r²SCAN with HSE06 band edges gives a C_O center in monoclinic Cd₃(AsO₄)₂ (P2₁/c) (site 4e at 0.12 0.56 0.11, in the growth that favours it most) (remark: further charges may be stable) an energy of formation for net charge -2 with the electron chemical potential at the VBM of 11.91 eV.
DFT (r2SCAN) gives orthorhombic SnWO₄(010) (terminated by half a layer of Sn, with O beneath, from the bulk band edges) an ionization energy of 5.2 eV.
DFT (r2SCAN) predicts that a neutral V_O center in orthorhombic CaLu₂O₄ (Pnma) (site 4c at 0.37 0.25 0.52, O-rich) has a defect formation enthalpy ΔH_f of 7.0 eV.
DFT (r2SCAN) predicts that a self-trapped electron in Cd2SnSiP4 (I-4) (remark: no self-trapped carrier was found) has an E_ST of 0.00 eV.